Q: What does DFT (r2SCAN) give for Nb₃₆CuSr₅O₉₆ (P1, #1)?
A: The volume is 13 Å³/atom.

Q: What does DFT (r2SCAN) give for GaFe (P6/mmm, #191)?
A: The density is 6.98 g/cm³, the energy above competing phases is -4 meV/atom, the cohesive energy is 3.87 eV/atom and the states at Fermi level is 0.22 per eV per atom.

Q: What does DFT (r2SCAN) give for SrCoO₃ (strontium cobaltite) (Cmcm, #63)?
A: The formation energy is -1.9 eV/atom.

Q: What does DFT (r2SCAN) give for Sn₇Be₁₆NbGe₈As₃₂ (P4̄, #81)?
A: The volume is 21 Å³/atom.

Task: estimate the HSE06+D3 result for In₁₆Sc₁₅LuS₄₈ (P1, #1).
Answer: theoretical band gap 2.6 eV

Q: What does DFT (r2SCAN) give for a (001)-oriented surface of perovskite calcium iridate?
A: The surface energy is 1.5 J/m2.

Q: What does hybrid DFT (HSE06) give for TaAlN₂ (P6₃/mmc, #194)?
A: The theoretical band gap is 1.6 eV.

Q: What does DFT (r2SCAN) give for K₂C₂ (potassium carbide) (I4₁/acd, #142)?
A: The magnetic moment is 0.0 μB/atom.

Task: estimate the DFT (r2SCAN) result for monoclinic NbTe2 (C2/m).
Answer: density 6.95 g/cm³, energy above competing phases 8 meV/atom, cohesive energy 4.20 eV/atom and states at Fermi level 0.39 per eV per atom
In the lab, NbTe2 (C2/m) shows a density of 7.62 g/cm³.

Q: What does DFT (r2SCAN) give for In₄Pd₂Sc (P4/mmm, #123)?
A: The formation energy is -0.6 eV/atom.

Q: What does hybrid DFT (HSE06) give for Cu2MoO4 (I41/amd)?
A: The magnetic moment is 0.0 μB/atom.

Task: estimate the DFT (r2SCAN) result for Ga₄CdSb₄Se (R3m, #160).
Answer: magnetic moment 0.0 μB/atom